Formula & Case & Method & Remark & Result \\
\hline
clean c-TaN(100) with a distorted structure & surface Ta atom (bonded to 5 N, and to S of the adsorbate; 0.5 Å below the adsorbate-free surface's top heavy atom) beside reacted SOCl2 (split into OS (on Ta) and 2 × Cl (on Ta)), coverage 0.65 × 10¹⁴ cm⁻² & PBEsol ΔSCF on r2SCAN+rVV10 geometries & its lab check passed, but had no case like this; the thin slab distorts; the surface is metastable, as it has a lower form; the slab is probably too thin, so it may be 0.4 eV off; its calibration, in a metal, may not carry over; other products may be lower & Ta 4f7/2 binding energy (referenced to the Fermi level, calibrated to one measured line) 23.53 eV \\
bare Ta(110) & surface Ta atom (bonded to 10 Ta, and to Si and Cl of the adsorbate; 0.1 Å above the adsorbate-free surface's top heavy atom; Ta-Ta 2.79 to 3.56 Å, Ta-adsorbate Si 2.50 Å, Ta-adsorbate Cl 2.54 Å) beside reacted SiHCl3 (split into ClSi (on Ta), H (on Ta) and 2 × Cl (on Ta)), coverage 0.81 per nm² & r2SCAN ΔSCF on r2SCAN+rVV10 geometries & its lab check passed, but had no case like this; other products may be lower & Ta 4f7/2 binding energy (referenced to the Fermi level, calibrated to one measured line) 21.92 eV; Ta 4f7/2 BE shift from the substrate signal 0.35 eV; initial-state contribution to the Ta 4f7/2 core-level shift relative to the substrate peak 0.34 eV; final-state (screening) contribution to the Ta 4f7/2 binding energy shift from the substrate line 0.01 eV \\